Simulation summary

At the r²SCAN level, VGe3 (Pm-3n) (remark: doubtful) shows a spin polarisation in the vicinity of the Fermi level of -11.54 %. At the PBE level, rhombohedral LaFeO3 (R-3c) (remark: doubtful) shows a spin polarisation in the vicinity of the Fermi level of -58.68 %. According to PBEsol, CoTiF6 (Fm-3m) (remark: not the ground state) has a spin polarisation in the vicinity of the Fermi level of -100 % and a maximum spin magnetic moment on a single atom of 2.580 μ_B. According to PBE, a sheet of VSnSe4 (-1% uniaxial strain along a shortest lattice vector) (remark: doubtful) has a spin polarisation in the vicinity of the Fermi level of 47.30 % and a maximum spin magnetic moment on a single atom of 0.822 μ_B. According to r²SCAN, La2MoN2O2 (P-6m2) (at 2.5 GPa) (remark: doubtful) has a spin polarisation in the vicinity of the Fermi level of 2.01 %. At the PBE level, V4S7Se (R3m) (remark: doubtful) shows a spin polarisation in the vicinity of the Fermi level of 24.81 %. According to PBE+D3(BJ), ReWS3Se (P3m1) (remark: doubtful) has a spin polarisation in the vicinity of the Fermi level of -13.86 %. At the PBEsol level, a sheet of Mn2S2Se (remark: doubtful: the average over energy may be far from the value at the Fermi level itself, and can even change the other way) shows a spin polarisation in the vicinity of the Fermi level of 84.67 %. According to PBEsol, SrCoNO2 (P4/mmm) (uniaxial [110] strain of +2.4%, laterally clamped) (remark: doubtful) has a spin polarisation in the vicinity of the Fermi level of -42.25 % and a maximum spin magnetic moment on a single atom of 0.426 μ_B. According to WC, rocksalt NiO (+1.2% equibiaxial strain in (001)) (remark: not the ground state) has a spin polarisation in the vicinity of the Fermi level of -3.05 %. At the LDA level, WVS2Se2 (P-6m2) (same cell size and shape as WMoS2Se2) shows a spin polarisation in the vicinity of the Fermi level of -4.67 %. At the PBE level, Sr2HfRuO6 (P4/mmm) (remark: doubtful) shows a spin polarisation in the vicinity of the Fermi level of -65.88 %.